Calculated properties

The reaction Si-H* + InMe2(dmp) → Si-InMe(dmp)* + CH4 (ligand exchange on a hydrogen-ended surface; dmp = 3-dimethylaminopropyl) on H:Si(100)-2×1 with both atoms of every dimer singly terminated (1.18 nm² cell) was studied in HSE06-D3(BJ)//r2SCAN+rVV10 (remark: its k-points omit Γ, so the gap may be too wide), where its lowest unoccupied eigenvalue of the final-state slab (E_vac = 0, any gas-phase product removed) equals -2.49 eV. cation-codoped polar orthorhombic ZrO₂ containing Sc (3.12% of cation sites) and V (3.12% of cation sites) (stress-free, one quasi-random Zr30ScVO64 cell) was studied in HSE06 on r2SCAN+rVV10 geometries (remark: not checked against measurements), where its calculated bandgap energy (counting any defect levels) equals 3.19 eV. Lithium diffusion by exchange with a vacancy in VN (vanadium nitride) (P6̄m2, no. 187) (on V's site, paired with a vacancy of V) was studied in PBEsol on r2SCAN geometries (remark: not checked against measurements; a structure wasn't relaxed in its final electronic state), where its solute–vacancy binding energy (positive = attractive) equals 0.41 eV. Within DFT-r2SCAN, one P atom captured by the V monovacancy in VSi₂ (vanadium disilicide) (P6₂22, no. 180) (P next to 8 Si and 4 V, one Si atom moved from its own site to a site of V) (remark: not checked against measurements) is found to have an interstitial P–vacancy binding energy without zero-point correction (positive = attractive) of 2.91 eV and an Eb of interstitial P to the vacancy (with ZPE, Eb > 0 for attraction) of 2.93 eV. An O atom (bonded to 1 In, 1 Ga and 2 Zn; 3.71 Å from the defect) at an O vacancy holding one H (charge +1; as H on metal; the missing O was bonded to 2 In and 1 Zn; nearest metals In at 2.0 Å, Zn at 2.1 Å, In at 2.1 Å, Zn at 2.9 Å and Ga at 3.6 Å) in In-Ga-Zn oxide (amorphous, 2:1:2 metal atomic ratio) was studied in DFT-r2SCAN (remark: such values missed their lab check; a learned potential made the glass), where its nuclear quadrupole coupling constant C_Q of ¹⁷O equals -1.18 MHz and its asymmetry ηQ of the quadrupole coupling tensor equals 0.41. Zn solute at the Σ5 (310)[001] STGB in bcc Mo (substituting for Mo, 3.19 solute atoms per nm²) was studied in DFT-r2SCAN, where its nearest-neighbor Zn-Mo distance (shortest) equals 2.54 Å, its Q_Bader of solute Zn equals -0.32 e and its solute-induced expansion normal to the boundary (relative to the clean boundary) equals -0.07 Å. Within r2SCAN+rVV10, one N2 molecule on free-standing monolayer 1H-WS2 with two S vacancies, one in each face and as close as they can be (at the transition state for passing through) (remark: the top is a crossing of two spin states, not a saddle; the spin crossing may be too high; the gas bonds to the opening on its way, and may stay there; the molecule splits and forms again on the way; the molecule can also react with the sheet) is found to have a guest-induced pore widening (mean lateral shift of the nearest atoms away from the guest) of 0.08 Å, a maximum displacement d_max of any atom in the sheet of 0.14 Å, a sheet deformation energy of 0.34 eV and a total magnetic moment μ_tot (spin contribution) of 0.00 μ_B. the surface step Si₃H₈* + Cl* → SiH₃SiH₂SiH₂* + HCl* on the Si/Ti-terminated (0001) face of Ti₅Si₃ was studied in r2SCAN+rVV10//rev-vdW-DF2 (remark: not checked against measurements; run without spin, with rev-vdW-DF2's change with spin added; the program warned about an electronic state; an adsorbate has partly split), where its ΔrE for separately adsorbed species equals 1.79 eV. Within rev-vdW-DF2, solid Ti2(C7H17N2O)2(OiPr)6 (C7H17N2O has SMILES CN(C)CC([O-])CN(C)C) (molecular crystal, space group C2/c, 4 formula units per primitive cell, hypothetical packing copied from the Zr analogue, an ordered model of a disordered crystal) is found to have a ρ of 1.197 g/cm3 and a length of the crystallographic unique axis of 11.832 Å. Within ωB97M-V/SMD//B3LYP-D4, OH⁻ attack on a SiH₂F-GeH₃ cluster representing SiGe with Si–Ge bond rupture in aqueous medium (3 further explicit waters, etchant at 1 mol/L, associative path) (remark: this method missed its lab check; rough, as its top isn't a saddle; ωB97M-V's barriers for Ge and SiGe are far above those from measured etch rates) is found to have a ΔG‡(25 °C, largest rise from reactants or any earlier minimum) of 30.3 kJ mol⁻¹, a lg(k/s⁻¹) per bond from Eyring theory at 25 °C and c(etchant) = 1 mol/L of 7.5 and a base-10 logarithm of the second-order rate constant per bond in L/(mol·s) from the Eyring equation at 25 °C and infinite dilution of 7.5. The band of the antisymmetric deformation of CH3 bonded to Al (4 modes per cell) at the reacting site before the step AlMe2* → AlMe* + Me* (earlier: AlMe3 monomer dissociates at its bond to Me) on bare amorphous InGaZnO₄ (1.2 nm² cell) was studied in rev-vdW-DF2 (remark: such values missed their lab check in r2SCAN+rVV10; one small patch, and a learned potential made the glass), where its harmonic band position averaged over modes with intensities as weights equals 1397 cm⁻¹. Within HISS, interstitial Cu near the interface of SiO2 on Si(001) (model 2) (2.7 Å into the Si from interface 1, bonded to 1 O + 6 Si at charge +1, bonded to 1 O + 1 Si at charge -1) (remark: one site in one model; a metastable level in HSE06) is found to have a +1/0 trap level above the silicon valence band edge of 1.41 eV.